First-principles data

In experiments on MnS (F-43m), the density is 3.3 g/cm³ (β). In experiments on MnS (phase not stated), the cohesive energy is 4.01 eV per atom (four-coordinate structure). At the r²SCAN level, β-manganous sulfide shows a density of 3.40 g/cm³, an energy above competing phases of -99 meV/atom and a cohesive energy of 4.21 eV/atom.

In the lab, CoO (fcc, Fm-3m) shows a density of 6.45 g/cm³. According to r²SCAN+U+rVV10, cobaltous oxide (CoO) (P4/nmm) has a density of 5.62 g/cm³.

According to PBE, NiMnCl4 (Imma) has a density of 3.12 g/cm³, an energy above competing phases of 20 meV/atom and a cohesive energy of 3.27 eV/atom.

According to r²SCAN, MnInOsO6 (P-421m) has a density of 7.70 g/cm³ and a cohesive energy of 4.97 eV/atom.